Computed values

Ca₃PI₃ (#221)
functional: DFT (PBE)
lowest optical phonon at the zone centre (negative if imaginary): 27.11 cm⁻¹
mean electronic relative permittivity: 5.806
long-wavelength refractive index (mean over directions): 2.409
birefringence (extraordinary less ordinary index): 0.000

SrSb₂Cr₂O₈ (#148)
functional: DFT (r2SCAN)
net moment: 0.46 μB per atom

Sc₅N₄P (#12)
functional: DFT (PBE)
density of states within about 0.2 eV of the Fermi level: 0.096 states/eV per atom

cubic perovskite PbCrO₃ (#221), using the PbTiO₃ cell parameters
functional: DFT (PBE)
density of states within about 0.2 eV of the Fermi level: 0.630 states/eV per atom
spin polarisation near the Fermi level: 100 %
largest spin moment on one atom: 1.986 μB
expt.: unstrained PbCrO3 (Pm-3m): ordered moment = 1.9 μB (for Cr, 4.2 K)

Mo₃ReS₈ (#25)
functional: rVV10
theoretical band gap: 0.00 eV

MgCdZn₄O₆ (#8)
functional: DFT (PBE)
hole mass (harmonic mean over directions): 0.500 m_e

ScLuO₃ (#156)
functional: DFT (PBE)
density: 7.404 g/cm³
mean distance to the nearest neighbour: 2.159 Å
lattice constant a: 3.484 Å
lattice constant c: 5.715 Å
mean distance from the Sc site to its 7 nearest neighbours: 2.270 Å

Na2RbS3 (Amm2)
functional: DFT (PBE)
energy of formation: -0.82 eV per atom

MgCdZn₂S₄ (#6)
functional: DFT (PBEsol)
static permittivity: 8.7

Pb2SnHfO6 (R3m), -4.5% uniaxial strain along [11-20], other dimensions held
functional: DFT (PBEsol)
theoretical band gap: 2.78 eV

TaWSe4, sheet
functional: PET-OMAD-S (machine-learned potential)
energy of formation: -0.71 eV per atom

SbVC2, sheet, -1.2% biaxial strain in its plane
functional: DFT (PBE)
theoretical band gap: 0.63 eV

In₂PtBi₂ (#15), biaxially strained by +2.4% in the (001) plane
functional: DFT (PBEsol)
remark: doubtful
density of states within about 0.2 eV of the Fermi level: 0.536 states/eV per atom

GdNi₄Sn₂ (#136)
functional: PBE+U
lattice constant a: 7.553 Å
lattice constant c: 4.076 Å

Ti₂NbCo₄Al₅ (#6), biaxially strained by -2.25% in the (100) plane
functional: MACE-MPA-0 (machine-learned potential)
energy relative to the unstrained cell: 10.21 meV/atom
mean in-plane stress, positive in tension: -5.388 GPa

LaMn₂PbO₆ (#155)
functional: DFT (r2SCAN)
largest spin moment on one atom: 3.410 μB

IrRu₃ (#65), pressurized to 4 GPa
functional: LAK
density of states within about 0.2 eV of the Fermi level: 0.886 states/eV per atom
mean Fermi velocity: 6.599 10⁵ m/s
spin polarisation near the Fermi level: -6.87 %
largest spin moment on one atom: 1.045 μB

Ti₂GaAl (#47)
functional: DFT (PBE)
bulk modulus: 117 GPa

ScVH₂ (#47)
functional: DFT (r2SCAN)
remark: doubtful: it includes the strain energy of another functional's geometry
energy of formation: -0.26 eV per atom

MgCdSn₂O₆ (#146), biaxially strained by -2% in the (0001) plane
functional: DFT (PBE)
hole mass (harmonic mean over directions): 2.051 m_e

Co2Ni5 (Immm), +2% uniaxial strain along [100]
functional: MEAM (force field)
energy relative to the unstrained cell: 3.112 meV/atom
uniaxial stress, positive in tension: 4.412 GPa

Ge₄Te₃S, freestanding sheet
functional: PBE0@PBE
theoretical band gap: 1.94 eV

Mg2GaAl3O8 (Cm), +1.5% uniaxial strain along [010], other dimensions held
functional: MACE-MPA-0 (machine-learned potential)
energy relative to the unstrained cell: 1.846 meV/atom
uniaxial stress, positive in tension: 3.783 GPa

B6N3AsP2 (Cm), +3% biaxial strain in the (001) plane
functional: DFT (PBEsol)
lattice constant a: 15.66 Å
lattice constant b: 2.981 Å
lattice constant c: 4.796 Å
density: 3.616 g/cm³
mean distance to the nearest neighbour: 1.702 Å
shortest distance from B to its first shell of neighbours: 1.575 Å